DFT results

Calculations on CHCCHO on the (0001) surface of cobalt with detailed balance with unit sticking on rev-vdW-DF2 (remark: this method missed its lab check on binding energies) yield a log10 of the desorption rate constant in s⁻¹ (200 °C) of -17.0, a log10 of the desorption rate constant in s⁻¹ (300 °C) of -10.7 and a log10 of the desorption rate constant in s⁻¹ (400 °C) of -6.4.

Calculations on the reaction C2H5O* + H2 → EtOH + H* at a full inhibitor layer of ethanol (bound by EtOH → C2H5O* + ½ H2; 6.7 per nm²) on clean W(110) surface (1.48 nm² periodic slab, gas held at 10 Pa) with transition-state theory on optB88-vdW//r2SCAN+rVV10 (remark: r2SCAN+rVV10 missed its lab check on layers' densities and losses; a barrierless path may exist; the saddle may be that of another motion) yield a log10 of the reverse rate constant in s⁻¹ (250 °C) of 11.8 and a log10 of the reaction probability per collision (250 °C) of -7.0.